r²SCAN predicts that BaMoO3 (R-3m, rhombohedral) has a unit cell dimension a of 5.712 Å and a cell length c of 6.993 Å. r²SCAN gives a (001) slab of V11Pt (Immm, orthorhombic) (18.7 Å thick) a WF of 4.8 eV. HSE predicts that NbMoW6 (Pmmm, orthorhombic) has an electronic density of states near the Fermi level (within about 0.4 eV) of 0.343 states/eV per atom. EAM (force field) predicts that a (100) slab of MoSi2-type Au2Al (6.7 Å thick) has a surface energy of 1.1 J m-2. optB88-vdW gives a neutral vacancy on the iridium sublattice (VIr) in Ru2IrSi3 (P4/mmm, tetragonal) (relative to the pure elements, supercell of 24 atoms) (remark: doubtful: it includes the strain energy of another functional's geometry) an E_form of -0.2 eV. r²SCAN gives a (010) slab of MgZr3Pt2PdAl2 (Amm2, orthorhombic) (6.2 Å thick) a WF of 3.7 eV. vdW-DF2 predicts that a neutral vacancy on the oxygen sublattice (VO) in CeCuOS (P4/nmm, tetragonal) (relative to the pure elements, supercell of 32 atoms) (remark: doubtful: it includes the strain energy of another functional's geometry) has an E_form of 6.0 eV. LDA gives Sn2Te5 (C2/m) a calculated smallest valence-to-conduction band gap at the same k-point of 0.611 eV. r²SCAN gives anti-ThCr2Si2-type La2BiO2 an electronic density of states near the Fermi level (within about 0.4 eV) of 0.156 states/eV per atom. GGA-PBEsol predicts that Zr5AlPb2 (I4/mcm, tetragonal) has a formation energy from the elements of -0.4 eV/atom. TASK gives lead on the germanium site (PbGe) in hexagonal Fe3Ge (doped with 16.7% lead) an electronic density of states near the Fermi level (within about 0.4 eV) of 0.529 states/eV per atom, a spin polarization near the Fermi level of -37.53 %, a total magnetic moment per cell of 47.29 μ_B and a largest local magnetic moment (spin contribution) of 2.689 μ_B. r²SCAN+D3(BJ) gives a 2D sheet of InGeTe3 (P-31m, trigonal) (number of layers: 2) (remark: doubtful) a directionally averaged hole effective mass (harmonic mean) of 0.259 m_0. HSE gives a (110)-oriented slab of Ir4Co5 (~11 Å thick ({100} of the parent cubic lattice)) (remark: doubtful) a WF of 4.6 eV. HSE gives VRu3 (Pm-3m) a calculated energy band gap of 0.0 eV. MACE-MPA-0 (machine-learned potential) predicts that MgHf3ZrN5 (Cm, monoclinic) has a formation energy from the elements of -1.7 eV/atom. N12 gives CaPt3Si (I4mm, tetragonal) a calculated energy band gap of 0.0 eV. GGA-PBEsol gives Ta6CrGa (Pm-3, cubic) a formation energy from the elements of 0.0 eV/atom. r²SCAN predicts that a neutral yttrium antisite on the platinum site (YPt) in YRhPt (Imma, orthorhombic) (calculated in a cell of 36 atoms) has an electronic density of states near the Fermi level (within about 0.4 eV) of 0.681 states/eV per atom. r²SCAN predicts that a (100) slab of SrPtAl2Si (I4mm, tetragonal) (6.3 Å thick) (remark: doubtful) has an electronic density of states near the Fermi level (within about 0.2 eV) of 0.470 states/eV per atom. AM05 predicts that PdPtSi4 (Fdd2, orthorhombic) (remark: doubtful: it includes the strain energy of another functional's geometry) has a PtSi2–PdSi2 mixing energy (Pnnm endmembers as reference) of -0.917 meV/atom. MACE-MPA-0 (machine-learned potential) predicts that MnAlSi (P4/nmm, tetragonal) has a wavenumber of the lowest-lying optical phonon at the Brillouin zone centre (negative if imaginary) of 160.0 cm^-1. SCAN predicts that CuAgCdGeSTe3 (P1, triclinic) (remark: doubtful: it includes the strain energy of another functional's geometry) has a Cu2CdGeSTe3–Ag2CdGeSTe3 mixing energy (Cm endmembers as reference) of -1.117 meV/atom. optPBE-vdW gives ZrAgAl (P-62m, hexagonal) an electronic density of states near the Fermi level (within about 0.2 eV) of 0.429 states/eV per atom. HSE gives lanthanum on the barium site (LaBa) (6-fold site) in Ba3Cr2O8 (barium chromate(V)) (R-3m, rhombohedral) (1 out of 6) a spin polarization near the Fermi level of 99.99 %, a total magnetic moment per cell of 5 μ_B and a largest local magnetic moment (spin contribution) of 1.567 μ_B. HSE gives phosphorus on the nitrogen site (PN) in CrWCN (P3m1, trigonal) (1 out of 9) a ΔE_sub of 1.5 eV. GGA-PBEsol gives a neutral vacancy on the tin sublattice (VSn) (4-fold site) in Rh3Sn7 (Im-3m, cubic) (calculated in a cell of 40 atoms) an electronic density of states near the Fermi level (within about 0.4 eV) of 0.372 states/eV per atom. GGA-PBEsol gives a neutral vacancy on the platinum sublattice (VPt) (site 3 of 4) in Hf2TiPt9 (P4/mmm, tetragonal) (relative to the pure elements, supercell of 24 atoms) an E_form of 2.4 eV. OFR2 gives neutral oxygen at an interstitial site (O_i) in YSc7 (Fm-3m, cubic) (32-atom host supercell, Y-rich regime) (remark: doubtful: it includes the strain energy of another functional's geometry) an E_form of -6.1 eV. vdW-DF-cx gives a (100) slab of CoPtPdNi (I-4m2, tetragonal) (5.6 Å thick) an electronic density of states near the Fermi level (within about 0.2 eV) of 1.500 states/eV per atom and a largest local magnetic moment (spin contribution) of 2.052 μ_B. HSE12s gives BaPdCl4 (Pbcn, orthorhombic) a calculated width of the largest electronic gap close to EF of 3.530 eV and a calculated gap between the highest occupied and lowest unoccupied levels of 3.530 eV. r²SCAN+D3(BJ) gives oxygen on the sulfur site (OS) (site 5 of 6) in Mg3CdZn2S6 (R3m, rhombohedral) (1 out of 18) (remark: doubtful: it includes the strain energy of another functional's geometry) a ΔE_sub of -0.9 eV. r²SCAN gives a (110) slab of HfNH (F-43m, cubic) (7.0 Å thick) a valence band maximum below the vacuum level of 4.6 eV.